DFT results

We ran r2SCAN+rVV10 on the reaction [C6H4N3]* + HfCp(NMe2)3 → NMe2* + [C6H4N3]Hf(C5H5)(NMe2)2* (HfCp(NMe2)3 = (cyclopentadienyl)tris(dimethylamido)hafnium) at a full inhibitor layer of benzotriazole (bound by benzotriazole + OH* → C6H4N3* + H2O; 4.2 per nm²) on OH-terminated amorphous HfO<sub>2</sub> (6.7 OH nm⁻²) (1.19 nm² cell) (remark: not checked against measurements; a higher saddle may lie on the way; from a constrained structure, not a true saddle; one patch of a glass that a learned potential made) and found that its transition-state energy (relative to the separated reactants) is 1.89 eV and its activation barrier (from the adsorbed state) is 2.84 eV.